First-principles data

* trigonal PaGeMoO$_{6}$ in P$\bar{3}$1c: r2SCAN+U conduction-band effective mass parallel to the ab plane 37 m₀
* monoclinic CsHfS$_{3}$ in C2/c: r2SCAN+rVV10 effective electron mass in the c direction 0.58 m₀, b-axis electron effective mass 4.4 m₀, electron effective mass perpendicular to the bc plane 5.8 m₀
* monoclinic CaOBr$_{2}$ in Cm: r2SCAN m$_{e}$* at 20° from [101] 0.29 m₀, b-axis electron effective mass 1.6 m₀, m$_{e}$* at 21° from [10$\bar{1}$] 6.2 m₀
* tetragonal LiAcOBr$_{2}$ in P4/nmm: r2SCAN conduction-band effective mass parallel to the ab plane 0.45 m₀